tetragonal PbZr₀.₅Ti₀.₅O₃(001) thin film (space group P4mm) with palladium (001) top and bottom electrodes shorted together, 16 cation planes thick, ending in (Zr,Ti)O2 below and PbO above, ordered alloy, fcc Pd strained to fit the film, single domain, polarized away from the top interface, planes counted from the interface that the polarization points away from / r2SCAN+rVV10 (remark: not checked against measurements; an interface reacted) / mean cation Bader charge in cation plane 13: 1.40 e / mean cation Bader charge in cation plane 14: 2.46 e / mean cation Bader charge in cation plane 15: 1.40 e / mean cation Bader charge in cation plane 16: 2.27 e
a shorted capacitor of tetragonal (P4mm) PbZr0.5Ti0.5O3 (001) between Ni(001) electrodes, 16 cation planes thick, ending in (Zr,Ti)O2 below and PbO above, ordered alloy, fcc Ni strained to fit the film, single domain, polarized toward the top interface, planes counted from the interface that the polarization points away from / r2SCAN+rVV10 (remark: not checked against measurements) / mean cation Bader charge in cation plane 13: 2.46 e / mean cation Bader charge in cation plane 14: 1.40 e / mean cation Bader charge in cation plane 15: 2.45 e / mean cation Bader charge in cation plane 16: 0.90 e